At the DD-RSH-CAM with spin-orbit coupling level, tetragonal AgBe2AlTe4 in I-4 shows a calculated band gap of 2.32 eV.

According to r2SCAN+rVV10, rhombohedral CuSbI in R-3m has a formation energy of -0.09 eV per atom.

At the DFT-r2SCAN level, the (3 3 1) surface of cubic NbB12 in Fm-3m shows a work function of 4.54 eV.

According to r2SCAN+rVV10, Zn3Al(Br3)(OH)8 in P-1 has a density of 3.65 g/cm³ and a cohesive energy of 3.76 eV/atom.

At the DFT-r2SCAN level, tetragonal Zr2Nb7Pb in P4/mmm shows a formation energy of -0.03 eV per atom.

According to r2SCAN+U, MoReO6 in Fm-3m has a bulk modulus of 248 GPa.

According to DFT-r2SCAN, half-Heusler HfPtGe has a calculated band gap of 1.29 eV.

At the TASK level, tetragonal Be5P4F10 in P-4m2 shows a calculated excess of the least direct gap over the band gap in TASK of 0.07 eV.

According to DFT-r2SCAN, SrCu4Zn2 in P21/c has a shear modulus of 29 GPa and a Young's modulus of 77 GPa.

At the r2SCAN+rVV10 level, tetragonal AgGa3Sb2Te2 in P-4m2 shows a shear modulus of 23 GPa and a Young's modulus of 61 GPa.

At the DFT-r2SCAN level, CaLaAs2 in P63/mmc shows a bulk modulus of 56 GPa.

At the DFT-r2SCAN level, rhombohedral Mo7N6 in R-3m shows a formation energy of -0.47 eV per atom.

At the r2SCAN+rVV10 level, rhombohedral Pt4SnS6 in R-3m shows a shear modulus of 24 GPa and a Young's modulus of 61 GPa.

According to DFT-r2SCAN, tetragonal CuSi2BAs4 in I-4 has a magnetic moment of 0.00 μB per atom.

At the DFT-HSE06 level, trigonal Pr2O2Se in P-3m1 (remark: 4f levels left out) shows a calculated band gap of 3.17 eV.

According to r2SCAN+rVV10, orthorhombic Ag2BeTe2 in Fdd2 has a magnetic moment of 0.00 μB per atom.